QSGW with the vertex gives AgScS2 (#156) a fundamental gap from vertex-corrected quasiparticle self-consistent GW of 2.93 eV and a minimum direct band gap from QSGW with vertex corrections of 3.35 eV.

QSGW with the vertex predicts that S (I222) has a fundamental gap from vertex-corrected quasiparticle self-consistent GW of 4.15 eV and a minimum direct band gap from QSGW with vertex corrections of 4.33 eV. In experiments on S (Fddd), the band gap is 2.6 eV (300 K).